Simulation summary

Formula; Space group; Case; Method; Remark; Result
2H-carborundum; P63mc; holes; PBEsol on HSE06 bands with spin–orbit coupling; -; "drift mobility μ_d at T = 300 K 140 cm²/Vs; μ_w (300 K) 300 cm²/Vs; diffusivity D (T = 300 K) 3.6 cm²/s; carrier momentum relaxation time τ_m at T = 300 K 94 fs; relative contribution of the acoustic branches to electrical resistivity (nearest 5%) 50; conductivity effective mass m*_c at T = 300 K 1.2 m₀"
β-GaS; P63/mmc; electrons; PBEsol on HSE06 bands; "Along at least one direction, the mobility isn't converged; The power factor isn't converged with the carriers' mesh of wavevectors"; "300 K charge-carrier drift mobility parallel to the a-axis 100 cm²/Vs; c-axis drift mobility (300 K) 89 cm²/Vs"
chalcopyrite magnesium germanium diphosphide; -; electrons; PBEsol on HSE06 bands with spin–orbit coupling; -; "300 K charge-carrier drift mobility parallel to the a-axis 530 cm²/Vs; c-axis drift mobility (300 K) 380 cm²/Vs"
2H-tungsten(IV) selenide; P63/mmc; electrons; PBEsol on HSE06 bands with spin–orbit coupling; -; "300 K charge-carrier drift mobility parallel to the a-axis 200 cm²/Vs; c-axis drift mobility (300 K) 210 cm²/Vs"
tetragonal zirconium(IV) oxide; -; holes; PBEsol on HSE06 bands with spin–orbit coupling; "The mobility isn't shown to be converged with the carriers' mesh of wavevectors; At their thermal speed the carriers would travel less than 0.5 nm between collisions, so transport in bands, which the calculation assumes, doesn't hold"; "300 K charge-carrier drift mobility parallel to the a-axis 2.3 cm²/Vs; c-axis drift mobility (300 K) 6.2 cm²/Vs"
chalcopyrite AgGaS2; I-42d; holes; PBEsol on HSE06 bands with spin–orbit coupling; The power factor isn't converged with the carriers' mesh of wavevectors; "300 K charge-carrier drift mobility parallel to the a-axis 29 cm²/Vs; c-axis drift mobility (300 K) 53 cm²/Vs"
TeSe5; C2; electrons; PBEsol on HSE06 bands with spin–orbit coupling; The mobility isn't shown to be converged with the carriers' mesh of wavevectors; "drift mobility μ_d at T = 300 K 360 cm²/Vs; μ_w (300 K) 75 cm²/Vs; diffusivity D (T = 300 K) 9.3 cm²/s; carrier momentum relaxation time τ_m at T = 300 K 47 fs; conductivity effective mass m*_c at T = 300 K 0.23 m₀; total DOS mass m_d* at T = 300 K 0.35 m₀"
pyrite-type SnO2; Pa-3; holes; PBEsol on HSE06 bands; At their thermal speed the carriers would travel less than 0.5 nm between collisions, so transport in bands, which the calculation assumes, doesn't hold; "drift mobility μ_d at T = 300 K 2.6 cm²/Vs; μ_w (300 K) 130 cm²/Vs; diffusivity D (T = 300 K) 0.067 cm²/s; carrier momentum relaxation time τ_m at T = 300 K 3.6 fs; relative contribution of the acoustic branches to electrical resistivity (nearest 5%) 10; conductivity effective mass m*_c at T = 300 K 2.5 m₀"
HfO8Zr3; I-42m; electrons; PBEsol on HSE06 bands; -; "drift mobility μ_d at T = 300 K 30 cm²/Vs; μ_w (300 K) 28 cm²/Vs; diffusivity D (T = 300 K) 0.78 cm²/s; carrier momentum relaxation time τ_m at T = 300 K 15 fs; relative contribution of the acoustic branches to electrical resistivity (nearest 5%) 5; conductivity effective mass m*_c at T = 300 K 0.89 m₀"
GeO8Zr3; I-42m; holes; PBEsol on HSE06 bands with spin–orbit coupling; The power factor isn't converged with the carriers' mesh of wavevectors; "300 K charge-carrier drift mobility parallel to the a-axis 6.5 cm²/Vs; c-axis drift mobility (300 K) 6.7 cm²/Vs"
sinoite (disilicon dinitride oxide); -; electrons; PBEsol on HSE06 bands; -; "300 K charge-carrier drift mobility parallel to the a-axis 320 cm²/Vs; μ_drift (∥ b, 300 K) 260 cm²/Vs; c-axis drift mobility (300 K) 250 cm²/Vs"
ceria (CeO2); Fm-3m; electrons; PBEsol on HSE06 bands with spin–orbit coupling; At their thermal speed the carriers would travel less than 0.5 nm between collisions, so transport in bands, which the calculation assumes, doesn't hold; "drift mobility μ_d at T = 300 K 2.4 cm²/Vs; μ_w (300 K) 170 cm²/Vs; diffusivity D (T = 300 K) 0.062 cm²/s; carrier momentum relaxation time τ_m at T = 300 K 8.2 fs; relative contribution of the acoustic branches to electrical resistivity (nearest 5%) 0.00; conductivity effective mass m*_c at T = 300 K 6.0 m₀"
beta-dimagnesium silicide; -; electrons; PBEsol on HSE06 bands; The power factor isn't converged with the carriers' mesh of wavevectors; "drift mobility μ_d at T = 300 K 650 cm²/Vs; μ_w (300 K) 290 cm²/Vs; diffusivity D (T = 300 K) 17 cm²/s; carrier momentum relaxation time τ_m at T = 300 K 100 fs; relative contribution of the acoustic branches to electrical resistivity (nearest 5%) 5; conductivity effective mass m*_c at T = 300 K 0.28 m₀"
chalcopyrite copper aluminum selenide; -; holes; PBEsol on HSE06 bands with spin–orbit coupling; -; "300 K charge-carrier drift mobility parallel to the a-axis 86 cm²/Vs; c-axis drift mobility (300 K) 160 cm²/Vs"
MgMoN2; P63/mmc; holes; PBEsol on HSE06 bands; -; "drift mobility μ_d at T = 300 K 600 cm²/Vs; μ_w (300 K) 190 cm²/Vs; diffusivity D (T = 300 K) 16 cm²/s; carrier momentum relaxation time τ_m at T = 300 K 150 fs; relative contribution of the acoustic branches to electrical resistivity (nearest 5%) 0.00; conductivity effective mass m*_c at T = 300 K 0.43 m₀"
stibnite Sb2S3; Pnma; holes; PBEsol on HSE06 bands with spin–orbit coupling; -; "300 K charge-carrier drift mobility parallel to the a-axis 26 cm²/Vs; μ_drift (∥ b, 300 K) 58 cm²/Vs; c-axis drift mobility (300 K) 45 cm²/Vs"